At the r2SCAN+SOC level, an iodine substitutional on tellurium in Ba2AuTe2F2 (P-4m2, no. 115) (1 out of 8) shows a substitution energy of -1.24 eV.
According to r2SCAN+SOC, a hafnium substitutional on lutetium in lutetium platinum silicide LuPt2Si2 (P4/nmm, no. 129) (1 out of 8) has a substitution energy of 1.29 eV.
At the OFR2 level, a carbon substitutional on nitrogen (next to 2 Si and 2 Sn) in Sn3GeSi2N8 (R3m, no. 160) (1 out of 16) (remark: doubtful: it includes the strain energy of another functional's geometry) shows a substitution energy of 2.97 eV.
According to r2SCAN+D4, a gallium substitutional on zinc in beryllium zinc telluride BeZnTe2 (I-42d, no. 122) (1 out of 8) has a substitution energy of 1.38 eV.
At the SCAN+rVV10 level, Ir substituting for Si in B20 NiSi (P213) (1 in 16) (remark: doubtful: it includes the strain energy of another functional's geometry) shows a substitution energy of -1.45 eV.
According to HSE06 hybrid DFT, Zn substituting for Ni in TiNiAl2 (P3m1) (1 in 9) has a substitution energy of 1.11 eV.
According to r2SCAN+SOC, H substituting for N (site 6 of 6) in HfZr4NbN6 (P3m1) (1 in 18) has a substitution energy of 1.91 eV.
At the HSE06+D3(BJ) level, a platinum substitutional on palladium in hafnium palladium telluride HfPd2Te6 (P-3m1, no. 164) (1 out of 8) shows a substitution energy of -0.30 eV.
At the HSE06 hybrid DFT level, a cobalt substitutional on nickel in copper nickel iridium sulfide CuNiIrS4 (Imma, no. 74) (1 out of 4) (remark: doubtful: it includes the strain energy of another functional's geometry) shows a substitution energy of -0.25 eV.
According to HSE06 hybrid DFT, a zinc substitutional on magnesium in Mg-Nb-Ga compound MgNbGa2 (P4/mmm, no. 123) (1 out of 8) has a substitution energy of -0.08 eV.
At the PET-MAD-S 1.6 (machine-learned potential) level, a tellurium substitutional on silicon in C40 molybdenum disilicide (1 out of 18) shows a substitution energy of 3.57 eV.
According to MACE-MPA-0 (machine-learned potential), a cadmium substitutional on indium in famatinite-type InGa3P4 (I-42m, no. 121) (1 out of 4) has a substitution energy of 0.12 eV.
At the DFT (PBEsol) level, an aluminum substitutional on silicon (5-fold site) in gadolinium cobalt silicide GdCoSi3 (I4mm, no. 107) (1 out of 15) shows a substitution energy of 0.59 eV.
According to r2SCAN meta-GGA, a cobalt substitutional on rhodium in rhodium platinum germanide RhPtGe2 (Pmn21, no. 31) (1 out of 8) has a substitution energy of 1.19 eV.
According to MACE-MPA-0+D3(BJ) (machine-learned potential), an aluminum substitutional on indium (site 4 of 6) in In3GaSe2S2 (P3m1, no. 156) (1 out of 18) has a substitution energy of -0.51 eV.
According to SCAN+rVV10, S substituting for Se in CrSeI (P21/m) (1 in 8) has a substitution energy of -0.35 eV.
According to SG4, Pb substituting for Al (site 1 of 3) in Ni4AuAl3 (P4/mmm) (1 in 12) has a substitution energy of 2.98 eV.
According to MACE-MPA-0 (machine-learned potential), a sulfur substitutional on arsenic in CuAl3As2Se2 (P-4m2, no. 115) (1 out of 8) has a substitution energy of -0.30 eV.
At the r2SCAN+SOC level, a platinum substitutional on iridium (14-fold site) in Ru-Ir-Ni-Al compound RuIr2NiAl4 (P4mm, no. 99) (1 out of 8) shows a substitution energy of 0.30 eV.
According to MACE-MPA-0 (machine-learned potential), a tellurium substitutional on selenium (site 1 of 2) in Sc5SbSe4 (C2/m, no. 12) (1 out of 12) has a substitution energy of 0.89 eV.
According to AM05, a lead substitutional on scandium (site 2 of 4) in yttrium scandium indium nitride YSc4InN6 (Pm, no. 6) (1 out of 16) (remark: doubtful: it includes the strain energy of another functional's geometry) has a substitution energy of 6.59 eV.
At the r2SCAN meta-GGA level, an aluminum substitutional on tin in magnesium tin zinc oxide Mg2SnZnO4 (Pm, no. 6) (1 out of 4) shows a substitution energy of -3.82 eV.
According to HSE06 hybrid DFT, a strontium substitutional on protactinium in protactinium diphosphide (PaP2) (P4/nmm, no. 129) (1 out of 8) (remark: doubtful: it includes the strain energy of another functional's geometry) has a substitution energy of 1.47 eV.
According to r2SCAN meta-GGA, a hafnium substitutional on polonium in Cs2PoI6 (Fm-3m, no. 225) (1 out of 4) has a substitution energy of -4.04 eV.